According to hybrid DFT (HSE06), the Bi-S pair (BiGe–SGe) in diamond-cubic Ge (#227) (most stable configuration of each charge state) has a change in formation energy at a hydrostatic volume change of -1.5% (charge +1, Fermi level at the valence band top) of 99 meV, a change in formation energy at a hydrostatic volume change of +1.5% (charge +1, Fermi level at the valence band top) of -100 meV, a change in formation energy at -2% biaxial strain in the (001) plane in the most favourable orientation (charge +1, Fermi level at the valence band top) of 245 meV, a change in formation energy at +2% biaxial strain in the (001) plane in the most favourable orientation (charge +1, Fermi level at the valence band top) of -20 meV, a change in formation energy at -1% strain under uniaxial stress along [110] in the most favourable orientation (charge +1, Fermi level at the valence band top) of 70 meV and a change in formation energy at +1% strain under uniaxial stress along [110] in the most favourable orientation (charge +1, Fermi level at the valence band top) of -39 meV.
According to hybrid DFT (HSE06), the P-P pair (PIn–PIn) in zinc-blende InP (#216) (most stable configuration of each charge state) has a change in formation energy at a hydrostatic volume change of -1.5% (charge -2, Fermi level at the valence band top) of -90 meV, a change in formation energy at a hydrostatic volume change of +1.5% (charge -2, Fermi level at the valence band top) of 60 meV, a change in formation energy at -2% biaxial strain in the (001) plane in the most favourable orientation (charge -2, Fermi level at the valence band top) of -594 meV, a change in formation energy at +2% biaxial strain in the (001) plane in the most favourable orientation (charge -2, Fermi level at the valence band top) of -355 meV, a change in formation energy at -1% strain under uniaxial stress along [110] in the most favourable orientation (charge -2, Fermi level at the valence band top) of -229 meV and a change in formation energy at +1% strain under uniaxial stress along [110] in the most favourable orientation (charge -2, Fermi level at the valence band top) of -106 meV.